{"compound": "intermetallic Mn₂Pd₇Au₃(111)", "space_group": "Fmmm, No. 69", "method": "DFT-r2SCAN", "workfunction [eV]": 4.8}
{"compound": "zirconium titanium telluride ZrTiTe₃", "space_group": "P2₁/m, No. 11", "method": "r2SCAN+rVV10", "mass density [g/cm^3]": 6.48, "energy relative to competing phases [meV atom⁻¹]": 17, "cohesive energy of the solid [eV per atom]": 4.66, "DOS at the Fermi level [per eV per atom]": 0.46}
{"compound": "chromium niobium iodide CrNbI₆", "space_group": "R3, No. 146", "method": "DFT-HSE06", "theoretical smallest direct gap [eV]": 1.05, "theoretical E_gap with SO coupling [eV]": 0.92}
{"compound": "barium scandium aluminum oxide Ba₆Sc₂Al₄O₁₅", "space_group": "Cc, No. 9", "method": "DD-RSH-CAM with spin-orbit coupling", "theoretical excess of the smallest direct bandgap over the fundamental bandgap at the DD-RSH-CAM level [eV]": 0.00}
{"compound": "Na3InBi2", "space_group": "P21/c", "system": "(111) surface", "method": "r2SCAN+rVV10", "remark": "perhaps lowered by a distortion", "surface energy σ [J/m²]": 0.5}
{"compound": "yttrium tantalum carbide Y₂TaC₂", "space_group": "C2/c, No. 15", "method": "DFT-r2SCAN", "average volume per atom [Å3/atom]": 17}
{"compound": "brannerite-type ThTi₂O₆(20-1)", "method": "r2SCAN+rVV10", "ionisation energy [eV]": 7.6}
{"compound": "CdSb₄Se₇", "space_group": "P-3m1, No. 164", "method": "r2SCAN+D4", "rigidity modulus [GPa]": 20, "tensile modulus [GPa]": 50}
{"compound": "DySeF", "space_group": "P4/nmm", "system": "start: r²SCAN", "method": "G0W0 from r2SCAN", "remark": "4f levels left out", "minimum direct G0W0 band gap (r2SCAN starting point) [eV]": 2.29, "smallest vertical gap minus band gap by single-shot GW on r2SCAN orbitals [eV]": 0.00}
{"compound": "Cu15Te8", "space_group": "P3m1", "method": "DFT-r2SCAN", "magnetic moment [μ_B/atom]": 0.0}
{"compound": "beta-Nb₂C", "space_group": "P-31m, No. 162", "system": "isolated Pb solute atom", "method": "DFT-r2SCAN", "solution energy of Pb [eV]": 4.34, "solution enthalpy ΔH_sol of Pb at the solid solubility limit [eV]": 4.34, "relaxation volume of the Pb solute [Å3]": 5.7}
{"compound": "Fe5Co4Ge", "space_group": "C2/m", "method": "DFT-r2SCAN", "average volume per atom [Å3/atom]": 12}